Simulation summary

Calculations on an O atom (bonded to 1 In and 2 Zn; 3.61 Å from the defect) at an O vacancy (charge +2; the missing O was bonded to 1 Ga and 3 Zn; nearest metals Zn at 1.8 Å, Ga at 2.0 Å, Zn at 2.8 Å, Zn at 2.8 Å and In at 3.5 Å) in amorphous InGaZnO4 of low density (5.24 g/cm³) with LAK on r2SCAN geometries (remark: such values missed their lab check; a learned potential made the glass; includes a lasting rearrangement of the glass) yield a nuclear quadrupole coupling constant C_Q of ¹⁷O of 3.14 MHz.